When Mn$_{\mathrm{Si}}$ in 3C-CSi (3C polytype, charge state 0, S = 3/2, approximately Cs symmetry) is calculated with HSE, the total spin population on the C atoms is -0.53 electrons, the total spin population on the Mn atoms is 3.36 electrons and the total spin population on the Si atoms is 0.17 electrons.